DFT results

crystal & symmetry & theory & result \\
\hline
Al1 Pt5 Zr1 & P4/mmm, tetragonal & r2SCAN meta-GGA & mean Bader basin volume V$_{Bader}$ of Zr 11.4 Å³; mean Bader basin volume V$_{Bader}$ of Pt 19.6 Å³; mean Bader basin volume V$_{Bader}$ of Al 4.4 Å³ \\
Ca2 In2 Zn1 & C2/m, monoclinic & r2SCAN meta-GGA & mean Bader basin volume V$_{Bader}$ of Ca 16.1 Å³; mean Bader basin volume V$_{Bader}$ of Zn 24.9 Å³; mean Bader basin volume V$_{Bader}$ of In 38.1 Å³ \\